{"formula": "InP", "sg": "F-43m", "case": "interstitial Li at the In core of the perfect 60° dislocation, Burgers vector 1/2⟨110⟩, line along ⟨110⟩, glide plane (111), core structure: glide set, with a 5/7 ring and a single period, one defect per 16.7 Å of line", "xc": "r2SCAN meta-GGA", "d_min(Li–X) in bulk, X = any neighboring atom, charge state +1 [Å]": 2.54, "Löwdin partial charge of Li in the bulk for the +1 charge state [e]": 0.75}